Computed values

According to EAM (force field), MgPtAu6 in I4/mmm has a modulus of rigidity (Hill average) of 25.95 GPa, a Young's modulus E in the Hill approximation of 73.58 GPa, a C11 of 161.0 GPa, a C12 of 132.1 GPa, a C13 of 148.4 GPa and a C33 of 182.8 GPa. At the PET-MAD-S 1.6+D3(BJ) (machine-learned potential) level, MgCdHg2Te4 in I-42m shows a modulus of rigidity (Hill average) of 11.07 GPa, a Young's modulus E in the Hill approximation of 30.43 GPa, a C11 of 47.91 GPa, a C12 of 36.75 GPa, a C13 of 36.62 GPa and a C33 of 48.14 GPa. According to HSE06, BeMnO2 in #122 (remark: not the ground state) has a modulus of rigidity (Hill average) of 66.66 GPa, a Young's modulus E in the Hill approximation of 176.1 GPa, a C11 of 263.9 GPa, a C12 of 131.4 GPa, a C13 of 141.0 GPa and a C33 of 165.4 GPa. At the PET-MAD-S 1.6 (machine-learned potential) level, CdInAsS in #160 shows a modulus of rigidity (Hill average) of 20.13 GPa, a Young's modulus E in the Hill approximation of 53.96 GPa, a C11 of 88.76 GPa, a C12 of 42.15 GPa, a C13 of 37.44 GPa and a C33 of 95.85 GPa. At the SevenNet-0 (machine-learned potential) level, Ca2ReRh3 in R-3m shows a modulus of rigidity (Hill average) of 28.06 GPa, a Young's modulus E in the Hill approximation of 78.64 GPa, a C11 of 158.8 GPa, a C12 of 101.1 GPa, a C13 of 117.6 GPa and a C33 of 236.3 GPa. At the SevenNet-l3i5 (machine-learned potential) level, Sc2V3Fe in #194 (using the Sc2Mn3Fe cell parameters) shows a modulus of rigidity (Hill average) of 8.96 GPa, a Young's modulus E in the Hill approximation of 26.43 GPa, a C11 of 184.4 GPa, a C12 of 169.1 GPa, a C13 of 163.3 GPa and a C33 of 190.5 GPa. At the PET-OMat-S (machine-learned potential) level, BaMg2Ag3 in P4/mmm shows a modulus of rigidity (Hill average) of 16.98 GPa, a Young's modulus E in the Hill approximation of 45.01 GPa, a C11 of 48.57 GPa, a C12 of 36.57 GPa, a C13 of 35.30 GPa and a C33 of 85.33 GPa. At the MACE-MPA-0 (machine-learned potential) level, wurtz-stannite Ag2HgGeS4 shows a modulus of rigidity (Hill average) of 14.19 GPa, a Young's modulus E in the Hill approximation of 38.92 GPa, a Voigt-Reuss-Hill Poisson ratio ν_VRH of 0.371, an isotropic aggregate V_P of 3.597 km/s, a speed of sound (shear waves, polycrystal) of 1.629 km/s and a Debye temperature from elastic constants of 189.7 K.